Simulation summary

Sr2AgCuBiAs (space group Cm, no. 8) was studied in PBEsol, where its enthalpy of formation equals -0.7 eV per atom.
ordered In0.8Al0.2P (space group I-4m2, no. 119) was studied in LDA, where its bulk modulus equals 73 GPa.
AlPSiS (space group P3m1, no. 156) was studied in LDA, where its hole conductivity effective mass (directional harmonic mean) equals 0.452 m_e.
Within HSE06, GdLaO2 (space group R-3m, no. 166) is found to have a magnetic moment of 1.7 μ_B/atom.
CaLaPTe (space group R3m, no. 160) was studied in SevenNet-0 (machine-learned potential) (remark: without LO-TO splitting), where its highest Γ-point phonon frequency equals 222 1/cm.
Bi substituting for Pd (Bi_Pd) in Pd3In7 (space group Im-3m, no. 229) (1 in 12) was studied in MACE-MPA-0 (machine-learned potential), where its ΔE_sub equals 2.1 eV.
Y substituting for Zr (Y_Zr) in ZrIr2In (space group P4/mmm, no. 123) (1 in 8) was studied in r2SCAN, where its cell parameter a equals 4.343 Å, its unit-cell parameter c equals 3.659 Å, its ⟨d_NN⟩ (dopant site, 12-fold coordination) equals 2.965 Å and its change in cell volume per atom equals 0.699 %.
Within r2SCAN, Fe substituting for Ni (Fe_Ni) in NiWO4 (space group P2/c, no. 13) (1 in 4) is found to have a net μ_spin per cell of 10 μ_B and a maximum local spin moment of 3.691 μ_B.
A 2D form of VPt3S3Se5 (space group Cm, no. 8) (1 layer) was studied in HSE06+D3(BJ), where its maximum local spin moment equals 1.238 μ_B.
Within r2SCAN, LaCeCuO4 (space group Cmcm, no. 63) (remark: doubtful: it includes the strain energy of another functional's geometry) is found to have an enthalpy of formation of -3.0 eV per atom.
Within r2SCAN+SOC, ZrAg2 (space group I4/mmm, no. 139) is found to have a volume per atom of 19 A^3/atom.
A neutral In interstitial in InAl5As6 (space group R3) (24-atom cell) was studied in PBEsol+D3 (remark: doubtful), where its net μ_spin per cell equals 0.000 μ_B and its maximum local spin moment equals 0.000 μ_B.
Within r2SCAN, GaAl2PAs2 (space group P3m1, no. 156) is found to have a computed widest DOS gap near the Fermi level E_F of 1.607 eV and a computed E_LUMO − E_HOMO of 1.607 eV.
Sb substituting for S (Sb_S) (2-fold site) in NaBS2 (space group R-3c, no. 167) (1 in 24) was studied in HSE06, where its cell parameter a equals 15.32 Å, its unit-cell parameter c equals 7.609 Å, its ⟨d_NN⟩ (dopant site, 2-fold coordination) equals 2.199 Å and its change in cell volume per atom equals 2.792 %.
Within vdW-DF-cx, a (11-20) slab of AlBN2 (space group R3m, no. 160) (7.1 Å film) (remark: doubtful: it includes the strain energy of another functional's geometry) is found to have a specific surface energy of 1.9 J m-2.
Ca2Pt6Pd2P (space group Cm, no. 8) was studied in HSE06, where its density of states within about 0.4 eV of the Fermi energy equals 0.363 states/eV per atom.
Within GAM, a (110) slab of V4CrMn3 (space group P4/mmm, no. 123) (10.1 Å film) (remark: doubtful: it includes the strain energy of another functional's geometry) is found to have a specific surface energy of 3.6 J m-2.
Ti5Se4 (space group I4/m, no. 87) was studied in LDA, where its density of states within about 0.4 eV of the Fermi energy equals 0.797 states/eV per atom.
NaLaTl2I6 (space group R3) was studied in r2SCAN, where its enthalpy of formation equals -1.4 eV per atom.
A (100) slab of CsTlCu2Cl4 (space group I222, no. 23) (11.1 Å film) was studied in LDA, where its E_vac − E_VBM equals 5.4 eV.
A neutral Cr-on-As antisite in CrAs2 (space group Pnn2) (36-atom cell) was studied in r2SCAN, where its computed E_LUMO − E_HOMO equals 0.077 eV.
Within HSE06, Fr4K2I5Cl (space group P-3m1, no. 164) is found to have a volume per atom of 54 A^3/atom.
A (110) slab of InAlAsSb (space group Pmn21, no. 31) (7.5 Å film) was studied in SCAN, where its E_vac − E_VBM equals 5.2 eV.
Within r2SCAN, CeU3B3C5 (space group Pmm2, no. 25) is found to have an enthalpy of formation of -0.4 eV per atom.
Within BEEF-vdW, BaMgAl2 (space group C2/m, no. 12) is found to have a density of states within about 0.4 eV of the Fermi energy of 0.674 states/eV per atom.
A (11-20) slab of Ag3Al (space group R-3m, no. 166) (5.8 Å film) was studied in LDA (remark: doubtful: it includes the strain energy of another functional's geometry), where its specific surface energy equals 1.2 J m-2.
Within TASK, a 2D form of Sc2Se3 (space group R-3m, no. 166) (3 layers) is found to have an electron affinity of 4.6 eV.
A sheet of 1T-NbTe2 (space group P-3m1) (4 layers) was studied in r2SCAN+D3(BJ), where its work function equals 4.7 eV.
Within rev-vdW-DF2, a (001) slab of LaPtGe2 (space group Cmcm, no. 63) (6.6 Å film) (remark: doubtful: it includes the strain energy of another functional's geometry) is found to have a specific surface energy of 1.2 J m-2.
CaAg2 (space group Imma, no. 74) was studied in r2SCAN+SOC, where its density of states within about 0.4 eV of the Fermi energy equals 0.393 states/eV per atom.
Within HSE06, a neutral N-site vacancy (V_N) (next to 3 Nb and 3 W) in TiNbWN3 (space group P3m1, no. 156) (24-atom cell) is found to have a density of states within about 0.4 eV of the Fermi energy of 0.337 states/eV per atom.
Within DD-RSH-CAM, W substituting for Y (W_Y) in A-type Y2O3 (1 in 18) is found to have a computed E_LUMO − E_HOMO of 4.339 eV, a net μ_spin per cell of 3 μ_B and a maximum local spin moment of 1.623 μ_B.